compound	case	functional	remark	core-level C 1s binding energy (from the vacuum level of the adsorbate-free surface, calibrated to one measured line) [eV]
am-SiO₂ with a surface concentration of 4.1 Si-CH₃ moieties per nm²	C atom (in a molecule with no bond to the surface; bonded to 3 H and O) of intact adsorbed Hf(MeCp)2Me(OMe), adsorbed at a surface density of 0.69 × 10¹⁴ per cm²	PBEsol ΔSCF on r²SCAN+rVV10 geometries	its lab check passed, but had no case like this; one small patch, and a learned potential made the glass	290.85